According to ωB97M-V/SMD//B3LYP-D4, the transition state of the first step in aqueous-phase Ga-O cleavage of the Ga₂O₃ model compound GaCl₂(H₂O)-OGa(OH)₂(H₂O) by HF plus H₃O⁺ (3 further explicit waters, etchant at 1 mol/L, its parts already together, a path on which the metal first binds the new group; at this point: Ga-F forms) has a Ga-O Wiberg bond order (bond to the leaving group) of 0.49, an intrinsic atomic orbital charge on the central Ga of 1.06 e, an intrinsic atomic orbital charge on the leaving O of -0.80 e and a Ga-F Wiberg bond order (forming bond) of 0.13.
According to ωB97M-V/SMD//B3LYP-D4, the first intermediate in the aqueous cleavage of the Ga-O bond of Ga(OH)2(H2O)-OSn(OH)3 (a cluster model of an oxide of In, Ga, Zn or Sn, such as IGZO or ITO) by oxalic acid (3 further explicit waters, etchant at 1 mol/L, a path on which the metal first binds the new group; at this point: with the bond whole and a new group other than water on the metal) has a Ga-O Wiberg bond order (bond to the leaving group) of 0.44.